(10-11)-oriented rhombohedral MoTa$_2$W$_2$ surface in R-3m, 11.3 Å film by OFR2 (remark: doubtful: it includes the strain energy of another functional's geometry) → γ$_{surf}$ 3.66 J/m²
orthorhombic N$_7$NbTa$_6$ in Amm2 by vdW-DF3-opt2 → N(E) within ~0.4 eV of E$_F$ 0.073 states/eV per atom
B11 AgTi in P4/nmm, Cd at the Ag position, 1 in 16 by PET-MAD-S 1.6 (machine-learned potential) → ΔE$_{sub}$ -0.10 eV
(1 0 0)-oriented orthorhombic Cu$_2$GaNi$_3$ surface in Cmmm, 11.0 Å film by HSE06 hybrid DFT (remark: doubtful: it includes the strain energy of another functional's geometry) → γ$_{surf}$ 1.75 J/m²
BeTe in F-43m, Sn substituting for Te, 1 in 27 by r2SCAN meta-GGA → calculated largest energy gap near the Fermi level 1.273 eV, calculated highest occupied to lowest unoccupied eigenvalue gap 0.000 eV [experimental value: undoped BeTe (F-43m): band gap 2.8 eV]
Y6GaTe5 in C2/m, Ti substituting for Y (site 1 of 2), 1 in 18 by DFT (PBEsol) → N(E) within ~0.4 eV of E$_F$ 0.461 states/eV per atom, spin polarization near E$_F$ 6.25 %, net spin magnetisation per cell 1.092 μ_B, max. atomic spin moment m$_s$ 0.940 μ_B
tetragonal MoPt$_2$W in P4/mmm, Au at the Pt position, 1 in 16 by r2SCAN meta-GGA → N(E) within ~0.4 eV of E$_F$ 0.733 states/eV per atom
orthorhombic AlIn$_5$P$_6$ in Pmm2, neutral antisite Al on the P sublattice (site 3 of 4), 24-atom cell, from the pure elements by DFT (PBEsol) (remark: doubtful) → defect formation energy 2.62 eV
trigonal Au$_2$Pt$_7$ in P-31m by EAM (force field) → average volume per atom 15.5 A^3/atom
tetragonal C$_2$CrNb$_2$W in P4mm, neutral interstitial C, 24-atom cell, from the pure elements by r2SCAN meta-GGA → defect formation energy 0.95 eV
monoclinic CuPt$_2$S$_4$ in P2/m, Zn at the Cu position, 1 in 4 by r2SCAN meta-GGA → lattice parameter along the a axis 6.261 Å, cell parameter along the b axis 6.935 Å, c 6.488 Å, ⟨d⟩ from the doped site to its 4 NNs 2.364 Å, per-atom volume change ΔV/V$_0$ 1.046 %
monoclinic Ag$_4$Au$_4$Ga$_2$Sb in C2/m by DFT (PBEsol) → calculated band gap 0.00 eV
orthorhombic Al$_2$Ir$_2$NiZnZr$_3$ in Amm2 by MACE-MPA-0 (machine-learned potential) → incompressibility 141 GPa
orthorhombic O$_8$SnTiZr$_2$ in C222 by rigid-ion Morse (force field) → shear sound speed (polycrystalline) 3.813 km/s, Debye temperature Θ$_D$ from the average sound velocity 537.0 K
orthorhombic Cu$_6$Ga$_6$Zr in Immm by HSE06 hybrid DFT (remark: doubtful: it includes the strain energy of another functional's geometry) → ΔE$_f$ -0.29 eV atom⁻¹
tetragonal CaMgSr$_{14}$ in P4/mmm, neutral Sr vacancy (site 4 of 5), 32-atom cell, from the pure elements by PET-OMat-S (machine-learned potential) → defect formation energy 0.88 eV
(1 0 0)-oriented orthorhombic Ba$_2$BiKO$_5$ surface in Immm, 8.6 Å film by vdW-DF3-opt2 (remark: doubtful: it includes the strain energy of another functional's geometry) → γ$_{surf}$ 0.60 J/m²
triclinic AuCu$_5$Sn$_4$ in P1, neutral H at an interstitial site, 30-atom cell by r²SCAN+D3(BJ)-ATM → N(E) within ~0.4 eV of E$_F$ 0.287 states/eV per atom
monoclinic CaCu$_4$Mg$_8$ in C2/m, neutral H at an interstitial site, 26-atom cell, from the pure elements by DFT (PBEsol) → defect formation energy -0.39 eV
Ta4InC2As in P-6m2, neutral As vacancy, 32-atom cell by DFT (PBEsol) → N(E) within ~0.4 eV of E$_F$ 0.395 states/eV per atom
orthorhombic AsAuTe in Pca2$_1$, two-dimensional crystal, 2 layers by HISS → valence band maximum below the vacuum level 5.19 eV
orthorhombic Pt$_2$PuSi$_2$ in Cmme, Al at the Si position (4-fold site), 1 in 12 by DFT (PBEsol) (remark: not the ground state) → N(E) within ~0.4 eV of E$_F$ 1.768 states/eV per atom, spin polarization near E$_F$ 70.60 %, net spin magnetisation per cell 31.95 μ_B
YZnGa5 in P4/mmm, neutral Ga vacancy (11-fold site), 28-atom cell, from the pure elements by r²SCAN+D3(BJ) → defect formation energy 0.37 eV
stannite CuZn2InS4 in I-42m by MACE-MPA-0 (machine-learned potential) → average volume per atom 21.1 A^3/atom